First-principles data

BiSbGeO5 (Cm) by r²SCAN => electron effective mass 0.53 m₀
InGaS$_{2}$ (C2/c, monoclinic) by GGA-PBEsol => electron effective mass 0.30 m₀
Ca$_{2}$PbI$_{6}$ (P$\bar{3}$1m, trigonal), free-standing 2D crystal, 1 layer by HISS+SOC (remark: doubtful) => electron effective mass 1.92 m₀
Cd$_{4}$HgS$_{3}$Se$_{2}$ (R3m, rhombohedral) by HLE16 => electron effective mass 0.21 m₀
LiLaAg$_{2}$P$_{2}$ (P$\bar{3}$m1, trigonal) by HSE => electron effective mass 0.19 m₀
RbAlSbH (R3m, rhombohedral) by r²SCAN+SOC => electron effective mass 0.40 m₀
KLi$_{2}$F$_{3}$ (I4/mmm, tetragonal) by N12-SX => electron effective mass 0.64 m₀
CaTlSCl (R3m, rhombohedral), free-standing 2D crystal, 2 layers by rev-vdW-DF2 => electron effective mass 0.99 m₀
Zn$_{3}$HgS$_{4}$ (P6$_{3}$mc, hexagonal) by r²SCAN => electron effective mass 0.17 m₀
ScSbSe$_{2}$S (Pm, monoclinic) by LDA => electron effective mass 0.89 m₀
Ge$_{2}$SSe (P2$_{1}$/c, monoclinic) by HSE => electron effective mass 0.25 m₀
BaScAuSe$_{3}$ (P2$_{1}$/m, monoclinic) by TASK => electron effective mass 0.65 m₀
aluminium niobate (C2/c, monoclinic) by HSE (remark: doubtful) => electron effective mass 4.18 m₀
CsCaMnCl$_{6}$ (C2, monoclinic) by N12 (remark: doubtful) => electron effective mass 7.92 m₀
AsP5 (Cm), sheet, 1 layer by r²SCAN+rVV10 => electron effective mass 0.20 m₀
Al5Ga3N4P4 (P1) by LMBJ => electron effective mass 0.47 m₀
MgZn$_{3}$Se$_{3}$Te (R3m, rhombohedral) by r²SCAN+D3(BJ)-ATM+SOC => electron effective mass 0.14 m₀
Ca$_{2}$SnS$_{3}$O (Pmc2$_{1}$, orthorhombic) by GAM => electron effective mass 0.35 m₀
AlB$_{7}$Sb$_{8}$ (Imm2, orthorhombic) by r²SCAN => electron effective mass 0.22 m₀
barium metatantalate (P$\bar{3}$1m, trigonal) by GGA-PBEsol (remark: doubtful) => electron effective mass 1.89 m₀
RbNaCdO$_{2}$ (C2/c, monoclinic) by BEEF-vdW => electron effective mass 0.33 m₀
CuAsO$_{2}$ (P$\bar{1}$, triclinic), free-standing 2D crystal, 2 layers by r²SCAN+D3(BJ) => electron effective mass 1.53 m₀
K$_{2}$NaI$_{3}$ (Immm, orthorhombic) by GGA-PBEsol => electron effective mass 0.30 m₀
yttrium orthovanadate (I4$_{1}$/amd, tetragonal) by WC => electron effective mass 1.11 m₀
SnAt2 (P63mc), sheet, 2 layers by rVV10 => electron effective mass 0.17 m₀
Y$_{2}$CI$_{2}$ (R$\bar{3}$m, rhombohedral), free-standing 2D crystal, 1 layer by rSCAN => electron effective mass 0.34 m₀
In2GaTeSe2 (Cm) by LDA => electron effective mass 0.07 m₀
ZrVO$_{4}$F (C2/m, monoclinic) by r²SCAN => electron effective mass 1.61 m₀
HfSSe, free-standing 2D crystal by GGA-PBEsol (remark: doubtful: the result may have an error that comes from the set-up or the analysis) => electron effective mass 0.36 m₀
Sn$_{3}$GeS$_{4}$Se$_{4}$ (P222, orthorhombic) by mBJ => electron effective mass 0.64 m₀
Rb$_{2}$GeClIBr$_{2}$ (Immm, orthorhombic) by PBEsol+D3(BJ) => electron effective mass 0.09 m₀
SrTcO3 (C2/m) by r²SCAN => electron effective mass 1.67 m₀